Simulation summary

formula	system	functional	total intrinsic atomic orbital (IAO) charge on the outer waters [e]
neutral complex [Ga(C2O4)(OH)(H2O)3] in water	octahedral, singlet, ligand bound by 2 carboxyl O; ligand, in any protonation state: oxalate	ωB97M-V/SMD//B3LYP-D4 with 12 explicit outer waters	0.14
[Fe(NH3)5(H2O)]³⁺ in aqueous solution	oct., spin mult. 2	ωB97M-V/SMD//B3LYP-D4 with 12 explicit outer waters	0.46
[CaCl(H2O)6]⁺(aq)	spin singlet, pentagonal-bipyramidal coordination	ωB97M-V/SMD//B3LYP-D4 with 12 explicit outer waters	0.26
neutral complex [Bi(OH)3] in water	singlet, trigonal-pyramidal structure	ωB97M-V/SMD//B3LYP-D4 with 12 explicit outer waters	-0.22
aqueous [WO2F2(H2O)2]	octahedral, singlet	ωB97M-V/SMD//B3LYP-D4 with 12 explicit outer waters	0.24
neutral complex [Cu(C4H5NO4)(H2O)3] in water	octahedral, doublet, ligand bound by 1 amine N and 2 carboxyl O; ligand, in any protonation state: iminodiacetate	ωB97M-V/SMD//B3LYP-D4 with 12 explicit outer waters	-0.09
[Ru(C5H7O2)(H2O)4]⁺(aq)	octahedral, singlet, ligand bound by 2 carbonyl O; ligand, in any protonation state: acetylacetonate	ωB97M-V/SMD//B3LYP-D4 with 12 explicit outer waters	0.22
aqueous [Cu(CH3O3S)(H2O)5]⁺	octahedral, doublet, ligand bound by 1 sulfuryl O; ligand, in any protonation state: methanesulfonate	ωB97M-V/SMD//B3LYP-D4 with 12 explicit outer waters	0.38
aqueous [Au(NH3)(H2O)]⁺	linear, singlet	ωB97M-V/SMD//B3LYP-D4 with 12 explicit outer waters	0.22
FeCl4²⁻ (aq)	tetrahedral, quintet	ωB97M-V/SMD//B3LYP-D4 with 12 explicit outer waters	-0.46
YF5(H2O)²⁻ (aq)	six-coordinate octahedral, total spin 0	ωB97M-V/SMD//B3LYP-D4 with 12 explicit outer waters	-0.46
aqueous [Mn(C3H4N2)(H2O)5]²⁺	octahedral, sextet, ligand bound by 1 ring N, protonated at ring N; ligand, in any protonation state: pyrazole	ωB97M-V/SMD//B3LYP-D4 with 12 explicit outer waters	0.51